Simulation summary

Compound; Symmetry; Case; Theory; Remark; Result; lab value
TiAlN2; No. 8; -; MACE-MPA-0 (machine-learned potential); -; "VRH shear modulus G 79.16 GPa; E_Hill 208.8 GPa; maximum phonon frequency at Γ (simulation cell) 598.5 cm⁻¹; ΔE relative to the P3m1 configuration -22.36 meV per atom; Poisson's ratio (Hill) 0.319; vL (polycrystal) 8.594 km/s"; Ti0.5Al0.5N (alloy): Young's modulus 450 GPa (film, approximate, sputtered coating, residual stress -1.5 GPa)
HfW4Si3C8; No. 156; +3% biaxial strain in the (0001) plane; r²SCAN; -; "N(E) within ~0.4 eV of EF 0.455 states/eV per atom; strain energy 25.61 meV per atom; mean in-plane normal stress in the tension-positive convention 10.55 GPa"; -
N; No. 2; -; r2SCAN+D3(BJ); -; electron band mass 1.35 m₀; -
Ta3W3Mo2; Immm; +1.2% uniaxial strain along [001]; PET-OMat-S (machine-learned potential); -; "strain energy 1.643 meV per atom; uniaxial stress (+ tensile, − compressive) 2.641 GPa"; -
Mn2AlGa; P4/mmm; -; SevenNet-l3i5 (machine-learned potential); without LO-TO splitting; ω_max(Γ) 317 cm⁻¹; -
Ga6PSb5; No. 47; on the lattice of In6PSb5; SCAN+rVV10; -; computed energy band gap 0.00 eV; -
La2Co2NiPt; Imm2; -; PET-OMat-S (machine-learned potential); -; configurational energy relative to the ordered Pmma structure containing 0% unlike pairs -47.50 meV per atom; -
Np2Te5; No. 137; +1% uniaxial strain along [110]; GGA-PBEsol; doubtful: the k-mesh, or the interpolation on it, may be too coarse; maximum site-projected spin moment 3.442 Bohr magnetons; -